[PBE0-D3(BJ)//ωB97X-D3(BJ)] gas-phase dissociative ionization e⁻ + 2-C5F8 → CF3CCCF2⁺ + CF3 + 2 e⁻, parent molecule: octafluoro-2-pentyne: thermochemical threshold at 0 K = 11.95 eV
[harmonic transition-state theory on optB88-vdW//rev-vdW-DF2] the reaction CH2C* → CHC* + H* on Al-terminated Al3Ti(110) (remark: the same calculation in rev-vdW-DF2 missed its lab check on barriers): log10 k_f(200 °C) in s⁻¹ = 1.6, log10 k_f(300 °C) in s⁻¹ = 3.6, log10 k_f(400 °C) in s⁻¹ = 5.0, log10 of the reverse rate coefficient in s⁻¹ per surface site at 300 °C, for unit coverages of the reacting species = 7.2
[hybrid DFT (HSE06)] 3C-carborundum in #216, missing C atom adjacent to P at the Si position, in its lowest form at each charge (remark: it may have changed its form; not checked against measurements): thermodynamic transition level +1/0 above the valence band edge for -2% biaxial strain on (001), in the most stable defect orientation = 2.013 eV
[ωB97M-V//r2SCAN+rVV10] amorphous SiO2 with 4.1 OH per nm², carrying the product of O-H* + RuCp2 → O-Ru(C5H5)* + CpH, reaction Ru(C5H5)* + H2 → RuH* + CpH, 1.45 nm² cell (remark: not checked against measurements; a lower path may exist; a structure isn't fully relaxed; one patch of a glass that a learned potential made; the precursor's own reaction is doubtful; the slab has a lower form): barrier height measured from the adsorbed state = 1.52 eV, transition-state energy relative to the separated reactants = 1.13 eV
[optB88-vdW//rev-vdW-DF2] reaction Sc(Me-amd)Cp2* → Sc(CH3NC(CH3)NCH2)Cp2* + H* on Al/Sc-terminated Al3Sc(111), Me-amd: N,N'-dimethylacetamidinate (remark: this method puts whole depositions too far uphill): Δ_rE for separately adsorbed species = -0.18 eV
[PBEsol ΔSCF on HSE06 geometries] Si4O5N2 on Si(001), Si atom (bonded to 2 O at 1.63 Å and 2 N at 1.71 to 1.73 Å; 5.1 Å into the amorphous Si4O5N2 from the interface) in a stack (remark: atoms' shifts narrowly missed their lab check; one small model of the interface; the frozen core made Si's shifts 12% too large in test molecules; includes this model's interface dipole): core-level shift (CLS) of Si 2p from its mean binding energy at interior sites of the silicon layer = 3.05 eV, initial-state (IS) term of the Si 2p core-level shift (CLS) with the mean line inside the Si taken as zero = 1.18 eV, core-hole screening contribution to the Si 2p shift with respect to the average line inside the elemental silicon = 1.87 eV
[HSE06 on r2SCAN geometries] amorphous In-Ga-Zn oxide (In:Ga:Zn = 3:1:2), O atom (bonded to 2 In and 2 Zn at 1.88 to 2.22 Å), defect-free, quenched sample 2 (remark: such values missed their lab check; a learned potential made the glass): oxygen-17 quadrupolar coupling C_Q = -3.41 MHz
[ωB97M-V//ωB97X-D3(BJ)] the gas-phase dissociative ionization e⁻ + BH3(SMe2) → BH2(SMe2)⁺ + H + 2 e⁻ (remark: not checked against measurements): thermochemical threshold at 0 K = 9.84 eV